Simulation summary

Formula & System & Method & Remark & Result \\
\hline
aqueous silicon–silicon bond oxidation in the SiH(SiH3)(OH)–SiH3 cluster model of Si with peracetic acid as the oxidizer & explicit solvation by 3 extra waters, 1 molar etchant, oxidation in more than one elementary step & ωB97M-V/C-PCM//B3LYP-D4 & this method missed its lab check & free energy of the pre-reaction complex with respect to the isolated reactants at 25 °C 23.0 kJ mol⁻¹; free energy ΔG of the reaction intermediate referenced to infinitely separated reactants (adduct, 25 °C) 77.5 kJ mol⁻¹; Gibbs free energy of TS2 (Si–O bond formation, Si–Si and O–O bond cleavage) relative to the separated reactants at 25 °C 91.1 kJ mol⁻¹; relative Gibbs energy of the post-reaction complex (25 °C, separated reactants as zero) -514.8 kJ mol⁻¹ \\
reaction in water of the H2PO4⁻ anion with the silicon nitride model compound Si(NH2)3-NH2 to break the Si–N bond & 3 added explicit waters, c(etchant) = 1 mol/L, along the associative path & ωB97M-V/C-PCM//B3LYP-D4 & this method missed its lab check & free energy of the pre-reaction complex with respect to the isolated reactants at 25 °C 16.8 kJ mol⁻¹; G_rel of the 1st TS (forming Si–O bond, 25 °C, zero at separated reactants) 47.0 kJ mol⁻¹; ΔG(INT1, adduct) at 25 °C relative to separated reactants -3.7 kJ mol⁻¹; relative free energy at 25 °C of the adduct formed as the second intermediate, with the sum of the isolated reactants set to zero -9.6 kJ mol⁻¹; G(TS2) − G(separated reactants) for the Si–N bond-breaking step at 25 °C -7.5 kJ mol⁻¹; relative Gibbs energy of the post-reaction complex (25 °C, separated reactants as zero) -66.6 kJ mol⁻¹ \\